HSE06 run on InTe-I, Sn incorporated on the In sublattice (4-fold site), 1 out of 16 (remark: doubtful) finished: net spin moment of the cell = 1 μB
HSE06 run on CoPdP in P4/nmm, (100) surface, 8.9 Å film (remark: doubtful: it includes the strain energy of another functional's geometry) finished: surface energy = 1.83 J/m²
MEAM (force field) run on Ti7Co6 in R-3m, (10-11) surface, 4.2 Å film (remark: doubtful: this method may have relaxed the cell to another structure than the given one) finished: surface energy = 2.53 J/m²
r2SCAN run on (100)-oriented tetragonal intermetallic BaMgAg surface in P4/nmm, film 4.7 angstroms in thickness finished: work function = 2.19 eV
LC-ωPBE run on trigonal Zn5Mg3S5Se3 in P3m1, neutral F interstitial, supercell of 48 atoms (remark: doubtful) finished: net spin moment of the cell = 0.000 μB, largest spin moment on one atom = 0.132 μB
MS-PBEl run on monoclinic In2Li2SiS6 in Cc finished: calculated widest gap near the Fermi level = 2.753 eV, calculated gap between filled and empty levels = 2.753 eV; vs expt.: band gap = 3.61 eV
r2SCAN+D3(BJ)-ATM run on monoclinic Rb2SrSn2Se4 (rubidium strontium tin selenide) in C2/m finished: calculated band gap = 0.97 eV
r2SCAN+D3(BJ) run on monoclinic Hf2WTiO8 (hafnium tungsten titanium oxide) in C2, neutral vacant O site (next to 2 Hf and 1 Ti), supercell of 36 atoms finished: density of states within about 0.4 eV of the Fermi level = 0.227 states/eV per atom, spin polarisation near the Fermi level = 79.84 %, net spin moment of the cell = 5.948 μB, largest spin moment on one atom = 0.697 μB
r2SCAN+D3(BJ) run on monoclinic ordered CsBr0.6I0.4 in C2/m, Se incorporated on the I sublattice, 1 out of 6 finished: calculated widest gap near the Fermi level = 3.004 eV, calculated gap between filled and empty levels = 0.784 eV
PBEsol+DMFT run on SrMnP in P4/nmm, Re substituting for Mn, 1 in 8 finished: largest lasting moment of a d shell in the paramagnet = 2.445 μB, largest instantaneous moment of a d shell = 2.899 μB
LDA run on ordered In0.5Ga0.5As, (110) film, thickness of about 8 Å, with substitution of the outermost As by Sb finished: ionization energy = 4.56 eV
PBEsol run on cubic MgSO4 in F-43m finished: onset of strong absorption (10 per μm) = 8.108 eV, reflectance at 589 nm = 3.006 %, refractive index at 589 nm = 1.419, extinction coefficient at 589 nm = 0.000, refractive index at 193 nm = 1.579, extinction coefficient at 193 nm = 0.005; vs expt.: MgSO4 (phase not stated): refractive index = 1.56 (293 K)
HSE06 run on tetragonal ordered Hg0.5Zn0.5S in P-4m2, Cl incorporated on the S sublattice, 1 out of 16 finished: substitution energy = 0.74 eV
r2SCAN run on NbMo3S8 in Cm (remark: doubtful: it includes the strain energy of another functional's geometry) finished: formation energy = -1.05 eV per atom
r2SCAN+D3(BJ) run on rhombohedral USOCl2 in R3m finished: density = 4.903 g/cm³, mean distance to the nearest neighbour = 2.312 Å, mean distance from O to its nearest neighbour = 1.750 Å, mean distance from S to its nearest neighbour = 2.261 Å
r2SCAN run on orthorhombic WMoTi2Ge4Si4 in C222 finished: transverse speed of sound in a polycrystal = 3.873 km/s, elastic Debye temperature = 521.8 K